Simulation summary

Experiment gives bulk SiC (cubic, F-43m) a smallest direct gap of 6.0 eV (300 K). When the (10-10) face of 4H-SiC (10.7 Å film, hydrogen-capped) is calculated with HSEsol, the calculated smallest direct gap is 3.469 eV.